* Al8PAs3Sb4 [Pm], neutral Al vacancy (site 5 of 8), 32-atom cell: r²SCAN+D4 (remark: doubtful: the moment doesn't fit the electron count, so bands are partly filled on this k-mesh) calculated maximum bandgap in the neighbourhood of the Fermi energy 0.344 eV, calculated E_gap (HOMO-LUMO) 0.000 eV
* NiCu2Al [I-4m2], (100) surface, 9.1 Å film: DFT (r2SCAN) surface energy 1.9 J m-2
* monoclinic ScSbSe3 [P21/m]: PET-OMat-S+D3(BJ) (machine-learned potential) ΔHf -1.0 eV atom⁻¹
* TiS2 [I41/amd], Sn substituting for Ti, 1 in 8: hybrid DFT (HSE06) calculated maximum bandgap in the neighbourhood of the Fermi energy 0.476 eV, calculated E_gap (HOMO-LUMO) 0.476 eV [experimental value: undoped TiS2 (1T, P-3m1): band gap 0.17 eV]
* Y3Pd2 [P4/mbm], (100) surface, 7.7 Å film: DFT (r2SCAN) D(E) averaged from about 0.2 eV below to about 0.2 eV above EF 1.086 states/eV per atom
* monoclinic KH3Cu2Se2O10 [C2/m], neutral vacancy on the Cu sublattice (V_Cu), 36-atom host supercell, chemical potentials taken from the elemental phases: r²SCAN+D3(BJ) energy of formation 3.5 eV
* orthorhombic Ga3Al3PAs5 [Pmm2], neutral Ga-on-As antisite defect (Ga_As) (next to 4 Al), 24 atoms per supercell: WC (remark: doubtful: the moment doesn't fit the electron count, so bands are partly filled on this k-mesh) net spin magnetic moment per cell 0.701 Bohr magnetons, highest spin magnetic moment among all atomic sites 0.205 Bohr magnetons
* CaCu4Si3 [P4/mmm], neutral Si vacancy (5-fold site), 32-atom cell: DFT (LDA) D(E) averaged from about 0.4 eV below to about 0.4 eV above EF 0.347 states/eV per atom
* rhombohedral CdZn4S2Te3 [R3m], (11-20) surface, t_film = 8.3 Å: PBEsol+D3(BJ) CBM depth below vacuum 3.6 eV
* Si3GeC4 [Amm2]: DFT-PBEsol longitudinal sound speed in the polycrystalline material 10.03 km s⁻¹, speed of sound (shear waves, polycrystal) 6.032 km s⁻¹, Debye temperature from elastic constants 887.6 K
* ZnCdMnNbO6 [P1]: r²SCANh calculated Eg 2.0 eV
* monoclinic La4RhIn [C2/c]: optB88-vdW D(E) averaged from about 0.4 eV below to about 0.4 eV above EF 1.099 states/eV per atom
* tetragonal Sr2Pd3AuGa4 [P-4m2], substitutional Zn on the Ga site (Zn_Ga) (site 1 of 3), sublattice concentration 1/16: r²SCAN+rVV10 D(E) averaged from about 0.4 eV below to about 0.4 eV above EF 0.470 states/eV per atom
* tetragonal NbRh2Al [P4/mmm], neutral vacancy on the Al sublattice (V_Al), 32 atoms per supercell: DFT (LDA) D(E) averaged from about 0.4 eV below to about 0.4 eV above EF 0.654 states/eV per atom
* monoclinic InGa5PAs5 [Pm]: DFT (r2SCAN) length of lattice vector a 6.995 angstrom, b 4.035 angstrom, unit-cell parameter c 9.873 angstrom
* orthorhombic Ti3AuAl2 [Cmmm], (010) surface, t_film = 11.7 Å: DFT-PBEsol surface energy 2.0 J m-2
* tetragonal TaVPt14 [P4/mmm]: DFT (r2SCAN) D(E) averaged from about 0.4 eV below to about 0.4 eV above EF 0.916 states/eV per atom
* orthorhombic La4PtNi3 [Pmm2]: r²SCAN+rVV10 ΔHf -0.5 eV atom⁻¹
* PdSnSe4, neutral Se-on-Sn antisite defect (Se_Sn) in a sheet, 36 atoms per supercell: rev-vdW-DF2 valence band maximum below the vacuum level 5.7 eV
* tetragonal Ba2Hg [I4/mmm], substitutional Ga on the Hg site (Ga_Hg), sublattice concentration 1/9: DFT (r2SCAN) D(E) averaged from about 0.4 eV below to about 0.4 eV above EF 0.885 states/eV per atom
* MgZn3Ga2 [Immm], In substituting for Mg, 1 in 6: HSE12 D(E) averaged from about 0.4 eV below to about 0.4 eV above EF 0.232 states/eV per atom
* monoclinic La6PSb5 [C2/m], (010) surface, t_film = 13.5 Å: HSEsol (remark: doubtful: it includes the strain energy of another functional's geometry) surface energy 1.0 J m-2
* orthorhombic MoP2 [Cmc21], substitutional Cr on the Mo site (Cr_Mo), sublattice concentration 1/12: DFT (r2SCAN) length of lattice vector a 3.148 angstrom, b 11.17 angstrom, unit-cell parameter c 4.986 angstrom, mean dopant–neighbour distance over the 7 closest atoms 2.431 angstrom, lattice volume change on a per-atom basis -1.009 %
* tetragonal MoOCl4 [I4], substitutional P on the O site (P_O), sublattice concentration 1/4: HSE06+D3(BJ) net spin magnetic moment per cell 1 Bohr magnetons, highest spin magnetic moment among all atomic sites 0.282 Bohr magnetons